First-principles data

formula & symmetry & system & theory & surface energy σ [J m⁻²] \\
\hline
SrGaSiH & P3m1 & (11-20) surface & r2SCAN+rVV10 & 1.04 \\
MnCo5Ga4 & P4/mmm & (110) surface & r²SCAN & 1.74 \\
Sr2ThO4 & Pbam & (101) surface & r²SCAN & 0.99 \\
copper cadmium antimonide (CuCdSb) & F$\bar{4}$3m & (110) surface & r²SCAN & 0.64 \\